r2SCAN+rVV10 gives In3SbTe6 (R3m) (remark: doubtful: it includes the strain energy of another functional's geometry) a formation energy of -0.31 eV per atom.

PBEsol gives Ga2AlP2As (P3m1, trigonal) a formation energy of -0.41 eV per atom.

PET-OMat-S (machine-learned potential) gives ZrTiGe2 (Pmmn, orthorhombic) a formation energy of -0.55 eV per atom.

PBE gives CaCr2Ge2 (Fddd, orthorhombic) a formation energy of -0.06 eV per atom.